Computed values

According to HSE06+D3, H4 I8 La1 Sc3 [Imm2, no. 44] has a mean distance from Sc to its 3 nearest neighbours of 2.211 Å.